DFT results

| compound | space group | system | method | remark | E_vac − E_F [eV] | experiment |
|---|---|---|---|---|---|---|
| PtZnGa₈ intermetallic | C222 | (010)-oriented surface, slab thickness = 5.8 Å | PBE | - | 4.01 | - |
| Nb | Im-3m | (001) surface, 14.7 Å film | MS2 | - | 3.70 | work function = 4.02 eV (bcc, single crystal, (001) face) |
| VSn₂ intermetallic | Fddd | (010)-oriented surface, slab thickness = 7.1 Å | r2SCAN | - | 4.18 | - |
| GeSb₂Se₄ | - | tin substituting for antimony (site 2 of 2) in a sheet, site fraction 1/8 | PBEsol | doubtful | 5.48 | - |
| SrN₂ (strontium nitride) | I4/mmm | (110)-oriented surface, slab thickness = 13.6 Å | r2SCAN | - | 1.55 | - |
| HfNbC₂ (hafnium niobium carbide) | P-6m2 | (11-20)-oriented surface, slab thickness = 9.6 Å | LDA | - | 3.42 | - |
| HfWNi₄ intermetallic | C2/m | (100)-oriented surface, slab thickness = 3.9 Å | PBEsol | - | 4.91 | - |
| NiAl₂ intermetallic | Immm | (001)-oriented surface, slab thickness = 8.0 Å | PBEsol | - | 4.16 | - |